r2SCAN+D3 run on SrZrTeSe2 in Pnma finished: ρ_calc = 5.55 g/cm^3, decomposition energy (negative if stable) = 39 meV per atom